Calculated properties

r²SCAN predicts that an O atom (bonded to 3 In and 1 Zn; 3.54 Å from the defect) at interstitial H (charge +1; as a hydroxyl; nearest metals Zn at 2.2 Å, Zn at 2.6 Å, In at 2.6 Å, In at 2.7 Å and In at 2.8 Å) in a-InGaZnO (In:Ga:Zn = 4:2:3) (remark: not checked against measurements; a learned potential made the glass; without the cell's charged background, about 0.2 eV higher per unit of positive charge; with the core hole its sign may differ) has an initial-state O 1s core-level shift (CLS) from the mean O binding energy in the defect-free film of 0.36 eV and an initial-state contribution to the O 1s binding energy shift, referenced to the same atom with no defect present of 0.21 eV.